Calculated properties

Task: estimate the GGA-PBEsol result for CsO$_{2}$Tl (#12) (remark: doubtful).
Answer: directional harmonic mean hole mass ⟨1/m$_{h}$*⟩⁻¹ 1.368 mₑ

Task: estimate the vdW-DF3-opt1 result for a (110)-oriented surface of CdMg$_{2}$N$_{2}$ (#139) (t$_{film}$ = 4.4 Å) (remark: doubtful: it includes the strain energy of another functional's geometry).
Answer: surface formation energy 0.78 J/m²

Q: What does GGA-PBEsol give for a neutral nitrogen vacancy (VN) in Hf$_{3}$MnN (#63) (30-atom cell, μ$_{i}$ = μ$_{i}$(pure element))?
A: The ΔE$_{f}$ is 3.80 eV.

Task: estimate the GGA-PBEsol result for a (010)-oriented slab of Ag$_{5}$Cu (thickness ≈ 8 Å, indexed as {11-20} in the underlying hexagonal cell, Cd substituted for the outermost Ag).
Answer: density of electronic states g(E) within roughly 0.2 eV on either side of the Fermi level 0.316 states/eV per atom

Q: What does WC give for a (110)-oriented surface of Al$_{5}$Co$_{4}$Ta (#123) (t$_{film}$ = 6.0 Å)?
A: The density of electronic states g(E) within roughly 0.2 eV on either side of the Fermi level is 0.912 states/eV per atom.

Task: estimate the BEEF-vdW result for a substitutional manganese impurity at the vanadium site (Mn$_{\mathrm{V}}$) (site 1 of 4) in Mo$_{3}$TiV$_{8}$ (#156) (1 of 24 replaced) (remark: doubtful: it includes the strain energy of another functional's geometry).
Answer: substitution energy E$_{sub}$ -0.51 eV

Task: estimate the r2SCAN meta-GGA result for a substitutional zinc impurity at the silver site (ZnAg) in delafossite silver aluminate (#166) (1 of 7 replaced).
Answer: lattice constant a 2.873 Å, lattice constant c 18.39 Å, ⟨d⟩ from the doped site to its 2 NNs 2.060 Å and relative change in mean atomic volume -0.496 %

Q: What does PBEsol+DMFT give for Al$_{4}$PtRu$_{3}$ (#123)?
A: The computed bandgap energy is 0.00 eV.

Task: estimate the HSE12s result for an atomically thin sheet of AlAsSSi.
Answer: computed largest gap near E$_{F}$ 2.437 eV and computed energy gap between occupied and unoccupied states 2.437 eV

Task: estimate the GGA-PBEsol result for Co$_{5}$IrSc$_{6}$ (#65).
Answer: polycrystalline longitudinal elastic wave velocity v$_{l}$ 5.558 km s⁻¹, transverse elastic wave velocity in the polycrystal 2.952 km s⁻¹ and θ$_{D}$ from elastic constants 399.7 K

Q: What does GGA-PBEsol give for a (101)-oriented surface of IrRhTi$_{4}$ (#123) (t$_{film}$ = 8.7 Å)?
A: The surface formation energy is 2.57 J/m².

Task: estimate the WC result for iron (#225) (remark: doubtful).
Answer: density of electronic states g(E) within roughly 0.4 eV on either side of the Fermi level 1.634 states/eV per atom